According to TASK, FeNbF6 (space group Fm-3m) has a density of electronic states g(E) within roughly 0.4 eV on either side of the Fermi level of 0.575 states/eV per atom, a degree of spin polarisation around E_F of -100 % and a largest atomic spin magnetic moment of 3.958 Bohr magnetons.
According to PBEsol, CaScAu4 (space group P4/mmm) has a density of electronic states g(E) within roughly 0.4 eV on either side of the Fermi level of 0.444 states/eV per atom.
According to r2SCAN, In-site Pb (Pb_In) (site 3 of 3) in Ca2In8Sn (space group Cmmm) (1-in-24 replacement) has a density of electronic states g(E) within roughly 0.4 eV on either side of the Fermi level of 0.468 states/eV per atom.
According to r2SCAN+D3(BJ), Zr4SnPN2 (space group P-6m2) has a density of electronic states g(E) within roughly 0.4 eV on either side of the Fermi level of 0.367 states/eV per atom.
At the r2SCAN+D3(BJ) level, a neutral missing Zr atom (v_Zr) (11-fold site) in Zr6Al2P (space group P-62m) (calculated in a cell of 27 atoms) shows a density of electronic states g(E) within roughly 0.4 eV on either side of the Fermi level of 0.836 states/eV per atom.
At the HSE12+SOC level, Ti3W3Al2C4 (space group P3m1) shows a density of electronic states g(E) within roughly 0.4 eV on either side of the Fermi level of 0.326 states/eV per atom.
According to LDA, SnGe5C2 (space group P1) has a density of electronic states g(E) within roughly 0.4 eV on either side of the Fermi level of 0.064 states/eV per atom.
At the N12 level, MgTa3Fe8 (space group Cm) shows a density of electronic states g(E) within roughly 0.4 eV on either side of the Fermi level of 1.075 states/eV per atom, a degree of spin polarisation around E_F of -11.06 % and a largest atomic spin magnetic moment of 1.728 Bohr magnetons.
At the PBEsol level, Al-site Sn (Sn_Al) (site 1 of 4) in CuAl3 (space group R-3m) (1-in-24 replacement) shows a density of electronic states g(E) within roughly 0.4 eV on either side of the Fermi level of 0.390 states/eV per atom.
According to r2SCAN+SOC, Mg substituting for Pd in B2 PdCu (space group Pm-3m) (1 in 16) has a density of electronic states g(E) within roughly 0.4 eV on either side of the Fermi level of 0.537 states/eV per atom.
At the LDA level, Sr2MnO3F (space group P4/nmm) (remark: not the ground state) shows a density of electronic states g(E) within roughly 0.4 eV on either side of the Fermi level of 0.182 states/eV per atom, a degree of spin polarisation around E_F of 77.98 % and a largest atomic spin magnetic moment of 3.398 Bohr magnetons.
According to HSE06, a neutral missing Ir atom (v_Ir) in Zr3Ir2RhAl3 (space group P31m) (calculated in a cell of 27 atoms) has a density of electronic states g(E) within roughly 0.4 eV on either side of the Fermi level of 0.474 states/eV per atom.
At the EV93 level, W2SnTe2S2Se2 (space group P1) shows a density of electronic states g(E) within roughly 0.4 eV on either side of the Fermi level of 0.293 states/eV per atom.
According to PBEsol, a neutral missing Ag atom (v_Ag) (next to 12 Ag) in Ag7Cu (space group Cmmm) (calculated in a cell of 32 atoms) (remark: doubtful) has a density of electronic states g(E) within roughly 0.4 eV on either side of the Fermi level of 0.254 states/eV per atom.
According to r2SCAN+SOC, Ti2PtPdGa2 (space group P-6m2) has a density of electronic states g(E) within roughly 0.4 eV on either side of the Fermi level of 0.634 states/eV per atom.
According to r2SCAN, Ir3Pt (space group I4/mmm) has a density of electronic states g(E) within roughly 0.4 eV on either side of the Fermi level of 1.060 states/eV per atom.
At the PBEsol level, Co2NiAl (space group P4/mmm) shows a density of electronic states g(E) within roughly 0.4 eV on either side of the Fermi level of 1.181 states/eV per atom, a degree of spin polarisation around E_F of -61.63 % and a largest atomic spin magnetic moment of 1.336 Bohr magnetons.
According to mBEEF, Cu2In3GaTe8 (space group F222) has a density of electronic states g(E) within roughly 0.4 eV on either side of the Fermi level of 0.578 states/eV per atom.
At the PBEsol level, a neutral Al vacancy in Pd4In3Al (space group R3) (32-atom cell) shows a density of electronic states g(E) within roughly 0.4 eV on either side of the Fermi level of 0.384 states/eV per atom.
According to r2SCAN+SOC, Bi-site Cd (Cd_Bi) in Sc4C2Bi (space group R-3m) (1-in-4 replacement) has a density of electronic states g(E) within roughly 0.4 eV on either side of the Fermi level of 0.589 states/eV per atom.
According to vdW-DF-C09, a neutral missing In atom (v_In) in CaIn2Bi (space group P4/mmm) (calculated in a cell of 32 atoms) has a density of electronic states g(E) within roughly 0.4 eV on either side of the Fermi level of 0.453 states/eV per atom.
According to MS0, Mo-site W (W_Mo) (next to 2 Mo, 5 Se and 1 Te) in Mo2Se3Te (space group Pm) (1-in-8 replacement) has a density of electronic states g(E) within roughly 0.4 eV on either side of the Fermi level of 0.235 states/eV per atom.
At the HSE06 level, a neutral missing Se atom (v_Se) in Sc4As3Se (space group Cmmm) (calculated in a cell of 32 atoms) shows a density of electronic states g(E) within roughly 0.4 eV on either side of the Fermi level of 0.241 states/eV per atom.
At the HSE06 level, a neutral Ga antisite on the Pd site (Ga_Pd) (site 2 of 3) in Ba2Pd4GaSb3 (space group P-4m2) (calculated in a cell of 30 atoms) shows a density of electronic states g(E) within roughly 0.4 eV on either side of the Fermi level of 0.395 states/eV per atom.
According to HSE06, Te-site Se (Se_Te) in Pt2AuTe3 (space group P-3m1) (1-in-18 replacement) has a density of electronic states g(E) within roughly 0.4 eV on either side of the Fermi level of 0.287 states/eV per atom.
According to r2SCAN, Co3Ga3Ge (space group R-3m) has a density of electronic states g(E) within roughly 0.4 eV on either side of the Fermi level of 0.398 states/eV per atom, a degree of spin polarisation around E_F of 11.44 % and a largest atomic spin magnetic moment of 0.592 Bohr magnetons.
At the PBEsol level, a neutral missing C atom (v_C) (site 6 of 7) in Hf4Nb2TiC7 (space group Imm2) (calculated in a cell of 28 atoms) shows a density of electronic states g(E) within roughly 0.4 eV on either side of the Fermi level of 0.243 states/eV per atom.
At the r2SCAN level, La2ZnAg7 (space group Amm2) shows a density of electronic states g(E) within roughly 0.4 eV on either side of the Fermi level of 0.599 states/eV per atom.
At the r2SCAN level, Hf7CrZn4N4 (space group Cm) shows a density of electronic states g(E) within roughly 0.4 eV on either side of the Fermi level of 0.385 states/eV per atom, a degree of spin polarisation around E_F of 4.51 %, a largest atomic spin magnetic moment of 2.261 Bohr magnetons and a mixing energy relative to Cr2ZnN and Hf2ZnN in the P63/mmc structure of -6.667 meV atom⁻¹.
At the PBEsol level, Ti-site Hf (Hf_Ti) in TiCu2Al (space group Fm-3m) (1-in-8 replacement) shows a density of electronic states g(E) within roughly 0.4 eV on either side of the Fermi level of 0.448 states/eV per atom.
At the HSE06 level, Si-site Al (Al_Si) (next to 6 Mo, 3 Si and 1 Ti) in Ti2Mo4Si5 (space group C2/c) (1-in-20 replacement) shows a density of electronic states g(E) within roughly 0.4 eV on either side of the Fermi level of 0.379 states/eV per atom.
At the r2SCAN+SOC level, Hg substituting for In (10-fold site) in Zn2In3 (space group P63/mmc) (1 in 18) shows a density of electronic states g(E) within roughly 0.4 eV on either side of the Fermi level of 0.352 states/eV per atom.